| Compound | Space group | Theory | Remark | Highest-frequency Γ mode without LO–TO splitting [1/cm] |
|---|---|---|---|---|
| tetragonal ScFeNiGe2 | #119 | SevenNet-0 (machine-learned potential) | without LO-TO splitting | 276 |